First-principles data

Crystal & System & Functional & Remark & Result \\
\hline
the reaction HCHO* → CH2* + O* on Ru(0001) precovered with 1.9 (EtCp) per nm² & 1.59 nm² cell & harmonic transition-state theory on optB88-vdW//rev-vdW-DF2 & the same calculation in rev-vdW-DF2 missed its lab check on clean surfaces' barriers; any barrier to entering the layer is left out & log10 γ (reaction probability per gas-phase collision with the surface, no blocking by the layer, 300 °C) -0.3 \\
reaction Ir(MeCp)(cod)* → Ir(cyclo[C(CH2)CHCHCHCH])(cod)* + H* on Ir(111) precovered with 0.6 (MeCp) per nm² & 1.61 nm² cell, cod: 1,5-cyclooctadiene & harmonic transition-state theory on r2SCAN+rVV10//rev-vdW-DF2 & the same calculation in rev-vdW-DF2 missed its lab check on clean surfaces' barriers; any barrier to entering the layer is left out; may be too fast, as any rise to the separated fragments isn't counted & log10 γ (reaction probability per gas-phase collision with the surface, no blocking by the layer, 300 °C) 0.0 \\
the reaction HCN* → CN* + H* on Hf/N-terminated HfN(100) & - & harmonic transition-state theory on rev-vdW-DF2 & this method missed its lab check on barriers & log10 of the reactive sticking coefficient at 300 °C 0.0 \\
N2* → 2 N* on CN-precovered Mo(110) (5.3 CN/nm²) & 1.12 nm² surface supercell & harmonic transition-state theory on optB88-vdW//rev-vdW-DF2 & the same calculation in rev-vdW-DF2 missed its lab check on clean surfaces' barriers; the layer rearranges into a higher form than its reference, and a lower one may exist; any barrier to entering the layer is left out & log10 γ (reaction probability per gas-phase collision with the surface, no blocking by the layer, 300 °C) -4.7 \\